Calculated properties

formula, space group, system, method, result
Bi2RuTiO6, Pmm2, -, DFT (PBE), volume 13 A^3/atom
Co2GeS2Se, P21, +1.2% biaxial strain in the (010) plane, DFT (PBEsol), strain energy 4.358 meV/atom; direction-averaged in-plane stress σ_ip (positive for tension) 4.253 GPa